Simulation summary

With r²SCAN+SOC, we obtain for PtSn2 (space group P21/c) (remark: doubtful: it includes the strain energy of another functional's geometry) a formation energy of -0.40 eV/atom. With DFT (r2SCAN), we obtain for CsRb$_3$Hg$_4$ (space group P1, triclinic) a density of 5.591 g/cm³, a mean distance to the nearest neighbour of 3.379 Å, a lattice constant a of 6.992 Å, a lattice constant b of 7.367 Å, a lattice constant c of 7.477 Å and a mean distance from Cs to its 13 nearest neighbours of 4.165 Å. Calculations on a Se$_{\mathrm{Pt}}^{×}$ center (site 1 of 3) in Sn$_2$Pt$_3$SSe$_9$ (space group P3m1, trigonal) (45-atom host supercell, chemical potentials taken from the elemental phases) with optB88-vdW (remark: doubtful: it includes the strain energy of another functional's geometry) yield a formation energy of 1.79 eV. With AM05, we obtain for a Mo$_{\mathrm{W}}$ center (next to 8 V and 6 W) in TaV$_2$W$_3$ (space group P4/mmm, tetragonal) (1 out of 12) a density of states within about 0.4 eV of the Fermi level of 0.830 states/eV per atom. With DFT (r2SCAN), we obtain for YTe$_2$ (space group P4/nmm, tetragonal) a volume of 29.3 Å³/atom. Calculations on IrCo2Pt (space group P4/nmm) with DFT (r2SCAN) (remark: doubtful: it includes the strain energy of another functional's geometry) yield a formation energy of 0.03 eV/atom. Calculations on Hf$_3$ZrNi$_4$Ga$_2$Bi$_2$ (space group C2, monoclinic) with hybrid DFT (HSE06) yield a formation energy of -0.62 eV/atom. With DFT (r2SCAN), we obtain for a neutral Pt vacancy in Rh3PtGa2 (space group P2/m) (24-atom cell) a mean outward shift of the defect site's first shell of neighbours of -0.037 Å and a largest shift of a host atom of 0.114 Å. With r²SCAN+rVV10, we obtain for Sc$_2$In$_3$AlN$_6$ (space group P2/m, monoclinic) a theoretical widest gap near the Fermi level of 1.424 eV and a theoretical gap between filled and empty levels of 1.424 eV. With DFT (r2SCAN), we obtain for Fe substituting for Ni in Sc3Ru2Ni (space group P4/mmm) (1 in 4) a density of states within about 0.4 eV of the Fermi level of 0.482 states/eV per atom, a spin polarisation near the Fermi level of -7.50 %, a net spin moment of the cell of 2.5 μB and a largest spin moment on one atom of 2.857 μB. With DFT (r2SCAN), we obtain for FePd$_6$Hg (space group P4/mmm, tetragonal) a magnetic moment of 0.61 μB/atom. Calculations on Cs$_3$AgF$_4$(1 0 0) (space group Immm, orthorhombic) (film 4.0 angstroms in thickness) with hybrid DFT (HSE06) yield a theoretical band gap of 3.68 eV. With DFT (r2SCAN), we obtain for a Bi$_{\mathrm{Sc}}$ center in LiSc$_2$NbN$_4$ (space group Fmm2, orthorhombic) (1 out of 8) a lattice constant a of 6.304 Å, a lattice constant b of 9.155 Å, a lattice constant c of 6.303 Å, a mean distance from the doped site to its 6 nearest neighbours of 2.385 Å and a change in volume per atom of 4.034 %. Calculations on a Pb$_{\mathrm{Pt}}$ center (site 2 of 2) in Pt$_2$Cu$_4$Al$_9$ (space group R3, rhombohedral) (1 out of 4) with DFT (LDA) yield a density of states within about 0.4 eV of the Fermi level of 0.290 states/eV per atom. Calculations on GaSF (space group P3m1, trigonal) with SevenNet-l3i5+D3(BJ) (machine-learned potential) yield a volume of 19.5 Å³/atom. With r²SCAN+rVV10, we obtain for Cu$_2$ZnSiSSe$_3$(0 1 0) (space group Cm, monoclinic) (film 3.8 angstroms in thickness) an ionization potential of 5.67 eV. With hybrid DFT (HSE06), we obtain for rubidium silver bismuth chloride(1 0 0) (space group I4/m, tetragonal) (film 7.3 angstroms in thickness) a theoretical smallest direct gap of 4.064 eV. With hybrid DFT (HSE06), we obtain for CsAlSe$_2$(1 0 0) (space group C2/c, monoclinic) (film 10.6 angstroms in thickness) an electron affinity of 2.21 eV. With r²SCAN+D4, we obtain for Ba$_2$Sr$_8$Mg(1 0 0) (space group C2/m, monoclinic) (film 8.3 angstroms in thickness) a work function of 2.42 eV. With rev-vdW-DF2, we obtain for a sheet of VS2 (space group Cmce) (3 layers) a work function of 6.21 eV. With DFT (r2SCAN), we obtain for BaCu$_2$Sb$_2$Se$_6$ (space group P$\bar{1}$, triclinic) a lattice constant a of 6.130 Å, a lattice constant b of 7.373 Å and a lattice constant c of 8.775 Å. With SevenNet-0 (machine-learned potential), we obtain for Ta$_2$CrMo$_2$Fe (space group C2/m, monoclinic) a bulk modulus of 206 GPa. Calculations on CaVGe$_3$(11$\bar{2}$0) (space group P6$_3$/mmc, hexagonal) (film 6.1 angstroms in thickness) with HISS yield a work function of 4.73 eV. With DFT (r2SCAN), we obtain for a Ge$_{\mathrm{Al}}$ center in Sc$_3$AlO (space group Pm$\bar{3}$m, cubic) (1 out of 8) a lattice constant a of 4.364 Å, a mean distance from the doped site to its 12 nearest neighbours of 3.075 Å and a change in volume per atom of -0.498 %. With OFR2, we obtain for As substituting for Se (site 9 of 9) in Ta4MoSSe9 (space group Cm) (1 in 27) a density of states within about 0.4 eV of the Fermi level of 0.621 states/eV per atom. With r²SCAN+SOC, we obtain for Ti$_2$Mo$_3$ (space group R$\bar{3}$m, rhombohedral) a theoretical band gap of 0.00 eV. With r²SCAN+SOC, we obtain for MgTiAu$_4$ (space group P4/mmm, tetragonal) (remark: doubtful: it includes the strain energy of another functional's geometry) a formation energy of -0.48 eV/atom. With optB88-vdW, we obtain for PdAu$_2$Cu$_2$Zn$_2$(0 0 1) (space group C2/m, monoclinic) (film 12.5 angstroms in thickness) a work function of 4.60 eV. With DFT (r2SCAN), we obtain for a neutral Pt vacancy (site 1 of 3) in Pt5NiGe4 (space group Amm2) (30-atom cell) a density of states within about 0.4 eV of the Fermi level of 0.382 states/eV per atom. With AM05, we obtain for SrAgVO$_4$ (space group P2$_1$/m, monoclinic) a theoretical widest gap near the Fermi level of 2.482 eV and a theoretical gap between filled and empty levels of 2.482 eV. Calculations on a film with its surfaces parallel to the (0001) planes of Mn$_2$Ga$_2$Si (~10 Å thick, indexed on the ordered crystal's axes, outermost Ga replaced by In) with hybrid DFT (HSE06) (remark: doubtful) yield a work function of 4.33 eV. Calculations on a neutral Tl-on-Lu antisite (8-fold site) in Lu5Tl3 (space group P63/mcm) (32-atom cell) with hybrid DFT (HSE06) yield a density of states within about 0.4 eV of the Fermi level of 0.670 states/eV per atom.